DFT results

With DFT (r2SCAN), we obtain for the (110) surface of Ti2NiAu in P4mm (11.1 Å film) a WF of 4.44 eV.

With DFT-PBEsol, we obtain for the (11-20) surface of NiB4 in R-3m (7.2 Å film) a WF of 5.16 eV.

Calculations on the (10-10) surface of EuCdSn in P63mc (4.2 Å film) with LDA+U+SOC yield a WF of 3.97 eV.

With HSEsol, we obtain for a (110)-oriented YSc2Al surface in No. 99 (4.7 Å film) a WF of 3.06 eV.

With r²SCAN+SOC, we obtain for a (11-20)-oriented Rh3Cu surface in No. 187 (5.3 Å film) a WF of 4.62 eV.

Calculations on a (010) film of Sc2NiAs (about 9 Å thick (on the ordered crystal's own axes), with Au for the outermost Ni) with DFT-PBEsol yield a WF of 4.10 eV.

Calculations on the (001) surface of Sc2NiAl4Ge2 in I4/mmm (9.3 Å film) with HSEsol yield a WF of 3.28 eV.

Calculations on a (10-10)-oriented YPtSn surface in No. 189 (19.3 Å film) with DFT-PBEsol yield a WF of 3.41 eV.

Calculations on a (11-20)-oriented Ba3Ca surface in No. 187 (4.2 Å film) with vdW-DF3-opt2 (remark: doubtful: a label or description may not fit the structure that was computed) yield a WF of 2.58 eV.

Calculations on a (100)-oriented MgRu2Ge2 surface in No. 139 (8.4 Å film) with WC yield a WF of 4.50 eV.

Calculations on a (100)-oriented SrCo2Ga2 surface in No. 129 (4.2 Å film) with PBEsol+SOC yield a WF of 2.80 eV.

With SOGGA, we obtain for the (110) surface of Ti2TaNi in P4/mmm (8.4 Å film) a WF of 4.26 eV.

With DFT (r2SCAN), we obtain for the (100) surface of AgF3 (silver trifluoride) in No. 62 (8.6 Å film) a WF of 8.85 eV.

Calculations on a (110)-oriented Ti5MoZn4 surface in No. 123 (4.5 Å film) with HISS yield a WF of 4.25 eV.

Calculations on the (110) surface of V3PdCu in I4mm (4.2 Å film) with DFT (r2SCAN) yield a WF of 4.47 eV.

With hybrid DFT (HSE06), we obtain for a (100)-oriented LaAg2Al2 surface in No. 129 (11.0 Å film) a WF of 3.74 eV.